a 3-atom Zn cluster on bare Si(100), with buckled dimers (p(2×2)), lowest flat-lying form by r2SCAN+rVV10 (remark: may include a change of the surface itself) -> smallest Zn-Zn separation within the cluster 2.47 Å, distance to the nearest surface Si atom 2.35 Å, sum of the Bader charges of the cluster atoms 0.49 e, total Hirshfeld spin moment of the cluster 0.0 Bohr magnetons, binding energy of the cluster to the surface, relative to the free cluster in the same frozen geometry (positive if bound) 4.51 eV
an O vacancy holding one H in amorphous Ga-Sn oxide (Ga:Sn = 1:1), mean over sites by DD-PBE0 (remark: a learned potential made the glass; not checked against measurements; leaves out levels buried in the valence band, so may be too shallow; some of its traps are shallow in r2SCAN, and may ionise in a larger cell) -> filled KS defect level referenced to the conduction-band minimum, charge -1 -1.72 eV
Br adsorbed on clean Mo(100), coverage 15.2 nm⁻², surface unit cell of 0.79 nm² by r2SCAN+rVV10 (remark: a rebuilt layer, which a real surface needn't reach; r2SCAN+rVV10's magnetism here may be an artefact) -> mean Bader charge of added Br bonded to 1 Mo -0.42 e, mean Br-Mo bond length for added bromine bonded to 1 Mo 2.415 Å
phosphorus (space group Cmce), A17 type, a < c < b, [010] tensile loading with all other stress components relaxed by rev-vdW-DF2 (remark: past the first instability in r2SCAN+rVV10) -> σ_true (tension, ε = 17.5%) 2.31 GPa
amorphous In-Ga-Zn oxide (In:Ga:Zn = 1:2:1), Zn atom (bonded to 3 O and 1 H; to 4 O without the defect; 2.21 Å from the defect) at interstitial H (charge -1; as H on metal; nearest metals Ga at 1.6 Å, Zn at 2.2 Å, Zn at 2.6 Å, Ga at 3.1 Å and Ga at 3.2 Å) by r2SCAN (remark: not checked against measurements; a learned potential made the glass; usually not the lowest form at this charge; includes a lasting rearrangement of the glass; without the cell's charged background, about 0.2 eV higher per unit of positive charge; with the core hole its sign may differ) -> initial-state chemical shift of the Zn 1s binding energy from its mean in the defect-free film 0.00 eV, initial-state ΔBE(Zn 1s) vs. the same atom without the defect 0.04 eV
aqueous AlCl2(H2O)-SbH2 + OH⁻ reaction (Al–Sb cleavage, AlSb cluster model), hydrolytic pathway, 1 M etchant, 3 added explicit waters by PBE0-D3(BJ)/SMD//B3LYP-D4 (remark: this method missed its lab check; includes the metal's uptake of water; the metal may hold too few waters) -> G(reactant complex) − G(separated reactants) at 25 °C -78.8 kJ mol⁻¹, G(TS1) − G(separated reactants) for Al–Sb scission at 25 °C -50.7 kJ mol⁻¹, G(INT) − G(separated reactants), bond broken, no new non-aqua group on the metal, 25 °C -75.6 kJ mol⁻¹, Gibbs free energy change from the isolated reactants to the second transition state (hydrogen transfer) at 25 °C -71.2 kJ mol⁻¹, G(product complex) − G(separated reactants) at 25 °C -135.4 kJ mol⁻¹
the aqueous oxidation of the Si-Si bond of Si(SiH3)(OH)2-SiH3 (a cluster model of silicon) by H2O2, 1 further explicit water, etchant at 1 mol/L, multistep oxidation by r2SCAN-D4/SMD//B3LYP-D4 (remark: this method missed its lab check) -> maximum Gibbs energy rise from the reactants or any minimum to a later transition state at 25 °C 91.2 kJ mol⁻¹, log10 k (Eyring, per bond, k in s⁻¹, 25 °C, 1 M etchant) -3.2
solid Al(C8H7F3NO2)3 (C8H7F3NO2 has SMILES Cc1nc(C=C([O-])C(F)(F)F)oc1C), Pbca molecular crystal, 8 f.u. per primitive cell by r2SCAN-D4//rev-vdW-DF2 (remark: the same calculation in rev-vdW-DF2 missed its lab check on differences between like compounds) -> electronic energy change on sublimation (no vibrational terms) 148.3 kJ mol⁻¹, Δ_subH at 298 K (approximated by static Δ_subE − 2RT) 143.4 kJ mol⁻¹, D4 dispersion contribution to the static sublimation energy 93.8 kJ mol⁻¹
Al2O3 on GaN(0001), N atom (bonded to 1 H at 1.01 Å and 3 Ga at 1.94 to 2.02 Å; bonded to the added H; 1.5 Å into the GaN from the interface at the Ga face (0001) of GaN) at interstitial H (charge +1; 1.3 Å into the GaN from the interface at the Ga face (0001) of GaN) in a stack by PBEsol ΔSCF on HSE06 geometries (remark: atoms' shifts narrowly missed their lab check; one small model of the interface; the glass has partly ordered) -> N 1s core-level shift (CLS) from the mean binding energy inside the GaN in the absence of the defect 1.18 eV, N 1s ΔBE (initial-state part, ref. mean BE inside GaN without the defect) 0.77 eV, screening contribution to the N 1s core-level shift, referenced to the average inside the GaN without the defect 0.41 eV
amorphous InGaZn4O7 with an amorphous Al2O3 overlayer, Zn atom (bonded to 4 O at 1.90 to 2.03 Å; 2.9 Å from the defect's centre; 5.3 Å into the amorphous InGaZn4O7 from the other interface) at interstitial H (charge +1; 6.9 Å into the amorphous InGaZn4O7 from the interface) in a stack by HSE06 ΔSCF (remark: atoms' shifts narrowly missed their lab check; one small model of the interface; atoms move off their sites) -> change in the same atom's Zn 2p binding energy on introducing the defect 0.76 eV
2D heterojunction of monolayer PtSe2 and polar α-In2Se3-structured monolayer In2Te3, 2×2 on √3×√3 R30°, polar layer lattice-matched by strain and polarized toward PtSe2, contact on its tetrahedral side by r2SCAN+rVV10 (remark: not checked against measurements) -> conduction band discontinuity, Ec(PtSe2) − Ec(polar layer) -0.504 eV, conduction band edge Ec of PtSe2 with respect to the vacuum level beneath the polar layer -5.244 eV
product complex of the gas-phase reaction Ru(dmpd)2 + SiH(NH2)3 → RuH(dmpd) + Si(NH2)3(CH(C(CH2)(CH3))2), singlet; second reactant: a molecular model of a hydride on nitride; surface modeled: silicon nitride; dmpd: 2,4-dimethylpentadienyl by ωB97X-D3(BJ) -> scissile Ru–C bond distance 2.14 Å, bond order (Mayer) of the Ru–C bond broken on going from reactants to products 1.34, scissile Si–H bond distance 2.71 Å, bond order (Mayer) of the Si–H bond broken on going from reactants to products 0.05, Ru-H bond distance (bond that forms during the reaction) 1.60 Å, Mayer bond order of the Ru–H bond formed in the reaction 0.79